| Compound | Symmetry | Method | Remark | Result | measured |
|---|---|---|---|---|---|
| TaHf₄ScGe₄ | P4/m, no. 83 | r2SCAN | - | largest atom-resolved magnetic moment 0.15 μ_B; spontaneous magnetization 0.05 T; abs((N_↑ − N_↓)/(N_↑ + N_↓)) at E_F 12 % | - |
| Nb₃Ti₅ | P4/mmm, no. 123 | r2SCAN | - | largest atom-resolved magnetic moment 0.97 μ_B; spontaneous magnetization 0.00 T; abs((N_↑ − N_↓)/(N_↑ + N_↓)) at E_F 0.00 %; E(lowest non-FM order) − E(FM) -36 meV per magnetic atom | - |
| Mn₃NbTi₃ | P-6m2, no. 187 | r2SCAN | - | largest atom-resolved magnetic moment 2.77 μ_B; spontaneous magnetization 0.16 T; abs((N_↑ − N_↓)/(N_↑ + N_↓)) at E_F 3 %; E(lowest non-FM order) − E(FM) -174 meV per magnetic atom | - |
| AlCo₃Sc₃ | Cmcm, no. 63 | r2SCAN | - | largest atom-resolved magnetic moment 1.10 μ_B; spontaneous magnetization 0.00 T; abs((N_↑ − N_↓)/(N_↑ + N_↓)) at E_F 0.00 %; E(lowest non-FM order) − E(FM) -17 meV per magnetic atom | - |
| NiSb2O4 | P42/mbc | r2SCAN+U+rVV10 | - | largest atom-resolved magnetic moment 1.70 μ_B; spontaneous magnetization 0.00 T; E(lowest non-FM order) − E(FM) -7 meV per magnetic atom | - |
| ScMgGdO₄ | Pnma, no. 62 | r2SCAN | the magnetic order is undecided | largest atom-resolved magnetic moment 6.87 μ_B; spontaneous magnetization 0.00 T; E(lowest non-FM order) − E(FM) 0.0 meV per magnetic atom | - |
| Al₂Mn₃O₈ | C2/m, no. 12 | r2SCAN+U | the magnetic order is undecided | largest atom-resolved magnetic moment 3.36 μ_B; spontaneous magnetization 0.96 T; E(lowest non-FM order) − E(FM) 0.0 meV per magnetic atom | - |
| harmunite (calcium ferrite) | - | r2SCAN | - | largest atom-resolved magnetic moment 3.84 μ_B; spontaneous magnetization 0.00 T; E(lowest non-FM order) − E(FM) -151 meV per magnetic atom | ordered moment 4 μB (for Fe, 4.2 K) |
| SrFe4Sb12 | Im-3 | r2SCAN | - | largest atom-resolved magnetic moment 1.46 μ_B; spontaneous magnetization 0.00 T; abs((N_↑ − N_↓)/(N_↑ + N_↓)) at E_F 0.00 %; E(lowest non-FM order) − E(FM) -45 meV per magnetic atom | - |
| NiCrAs₂ | P-3m1, no. 164 | r2SCAN | - | largest atom-resolved magnetic moment 2.99 μ_B; spontaneous magnetization 0.00 T; abs((N_↑ − N_↓)/(N_↑ + N_↓)) at E_F 0.00 %; E(lowest non-FM order) − E(FM) -10 meV per magnetic atom | - |
| Pt₅Co₂₄ | I4/m, no. 87 | r2SCAN | - | largest atom-resolved magnetic moment 2.07 μ_B; spontaneous magnetization 1.64 T; abs((N_↑ − N_↓)/(N_↑ + N_↓)) at E_F 73 %; E(lowest non-FM order) − E(FM) 57 meV per magnetic atom | - |
| Mn2Co3Si | P63/mmc | r2SCAN | - | largest atom-resolved magnetic moment 3.73 μ_B; spontaneous magnetization 1.99 T; abs((N_↑ − N_↓)/(N_↑ + N_↓)) at E_F 48 %; E(lowest non-FM order) − E(FM) 53 meV per magnetic atom | - |